Task: estimate the DFT-r2SCAN result for Cu3SbS4 (P-43m, cubic) (P-43m ordered phase).
Answer: calculated E_gap 0.0 eV
Experiment gives Cu3SbS4 (famatinite, I-42m) a band gap of 0.74 eV (298 K).